| crystal | case | method | remark | defect transition level (+2/0) above E_V of ZnO [eV] |
|---|---|---|---|---|
| O vacancy with added NH near the interface of amorphous Al2O3 on ZnO(11-20) | 0.5 Å into the a-Al2O3 from interface 1 | HISS | one site in one model; its depth differs with its charge; the same calculation in HSE06 missed its lab check | 1.77 |